{"compound": "gaseous PdMe2(PMe3)⁺", "system": "doublet, rearranged, cation of: dimethyl(trimethylphosphine)palladium", "method": "ωB97X-D3(BJ)", "E_ZPE [eV]": 5.206}
{"compound": "gaseous Pt(CO)3(py)⁺", "system": "doublet, cation of: tricarbonyl(pyridine)platinum", "method": "ωB97X-D3(BJ)", "E_ZPE [eV]": 3.135}
{"compound": "gaseous CrO2(OH)(OiPr)⁻", "system": "doublet, anion of: hydroxo(isopropoxo)dioxochromium", "method": "ωB97X-D3(BJ)", "E_ZPE [eV]": 3.221}
{"compound": "gaseous Te(NHMe)(NEtMe)", "system": "name: (ethylmethylamido)(methylamido)tellurium", "method": "ωB97X-D3(BJ)", "E_ZPE [eV]": 4.510}
{"compound": "gaseous Cr(CO)5(NCMe)⁺", "system": "doublet, cation of: (acetonitrile)pentacarbonylchromium", "method": "ωB97X-D3(BJ)", "E_ZPE [eV]": 2.416}
{"compound": "gaseous W(CO)5(NH3)⁻", "system": "doublet, in loosely held pieces, anion of: amminepentacarbonyltungsten", "method": "ωB97X-D3(BJ)", "E_ZPE [eV]": 2.051}
{"compound": "gaseous BCpMe2", "system": "name: (cyclopentadienyl)dimethylborane", "method": "ωB97X-D3(BJ)", "E_ZPE [eV]": 4.406}
{"compound": "gaseous As(SMe)3⁻", "system": "doublet, anion of: tris(methanethiolato)arsine", "method": "ωB97X-D3(BJ)", "E_ZPE [eV]": 3.185}